Simulation summary

Nb3S3TeSe2, sheet; GGA-PBEsol; average nearest-neighbour interatomic distance 2.517 Å; vertical height h between the lowest and highest atoms 3.479 Å; unit-cell edge length a 5.870 Å; mean Se–neighbor distance (3 nearest neighbors) 2.597 Å; mean Te–neighbor distance (3 nearest neighbors) 2.800 Å
4H-gallium(II) selenide, nanosheet, N = 2 layers; PBE+D3(BJ); average nearest-neighbour interatomic distance 2.468 Å; vertical height h between the lowest and highest atoms 12.79 Å; average spacing between adjacent layers 7.963 Å